Computed values

formula, case, method, remark, result
"a-SiOₓ (x = 1.5, Si₄₄O₆₆ model)", "reaction Si-O + H2O → Si-OH + H-O of one molecule with one Si-O bond, scission of a representative 1.63 Å bond, with 4 O around the attacked silicon and 2 Si subtending 156° at the leaving oxygen", r2SCAN+rVV10, the glass is a bond-switching model, ΔZPE of the pre-reaction complex (vs. free molecule + bare glass) 0.08 eV; change in zero-point energy from the isolated gas molecule and empty glass to the transition state 0.01 eV; zero-point vibrational energy correction to the reaction energy (isolated molecule and bare glass as reactants) 0.08 eV
borophosphosilicate glass with a 3:2:14 molar ratio of boron to phosphorus to silicon (model composition Si₂₈B₆P₄O₇₅), "reaction Si-O + NH3 → Si-NH2 + H-O of one molecule with one Si-O bond, scission of a representative 1.61 Å bond, with 4 O around the attacked silicon and 2 Si subtending 139° at the leaving oxygen", r2SCAN+rVV10, the glass is a bond-switching model, ΔZPE of the pre-reaction complex (vs. free molecule + bare glass) 0.08 eV